Calculated properties

formula; symmetry; system; expt.; functional; remark; result
yttrium scandium aluminum oxide Y2ScAlO6; P2_1/c, no. 14; -; -; HISS; -; "theoretical maximum bandgap in the neighbourhood of the Fermi energy 7.267 eV; theoretical HOMO-LUMO energy gap ΔE_HL 7.267 eV"
copper tantalum oxide CuTa2O6; Imm2, no. 44; Co dopant on a Cu site (Co(Cu)), 1 out of 4; undoped CuTa2O6 (phase not stated): band gap = 2.4 eV; HSE; doubtful; theoretical maximum bandgap in the neighbourhood of the Fermi energy 2.654 eV
GaAl5Sb6; R3; -; -; r2SCAN+D3(BJ)-ATM; -; "theoretical maximum bandgap in the neighbourhood of the Fermi energy 1.162 eV; theoretical HOMO-LUMO energy gap ΔE_HL 1.162 eV"
gallium aluminum arsenide Ga2AlAs3; R3, no. 146; Ge dopant on an Al site (Ge(Al)) (site 1 of 2), 1 out of 8; -; HSE; -; "theoretical maximum bandgap in the neighbourhood of the Fermi energy 1.324 eV; theoretical HOMO-LUMO energy gap ΔE_HL 0.000 eV"